{"formula": "CsLiZnSe2", "sg": "I-4m2", "xc": "DFT-HSE06", "calculated smallest direct gap [eV]": 2.990}
{"formula": "rhombohedral Ba₂AgAs", "sg": "R3̄m", "xc": "PET-OMat-S+D3(BJ) (machine-learned potential)", "remark": "without LO-TO splitting", "highest zone-center phonon [cm⁻¹]": 130}